compound; space group; functional; result
CoPtIr2Si5; P3m1; PET-OMat-S (machine-learned potential); volume per atom 15.1 A^3/atom
strontium magnesium sulfide Sr4MgS5; I4/mmm; DFT-HSE06; theoretical smallest valence-to-conduction band gap at the same k-point 3.266 eV
CuGaSnSe4; Imma; PET-OMat-S (machine-learned potential); heat of formation -0.35 eV atom⁻¹
scandium iron selenide Sc3FeSe6; R-3; PBEsol+SOC; "D(E) averaged from about 0.4 eV below to about 0.4 eV above EF 0.548 states/eV per atom; max. atomic spin moment ms 3.410 μ_B; largest orbital moment magnitude on any atom 0.131 μ_B"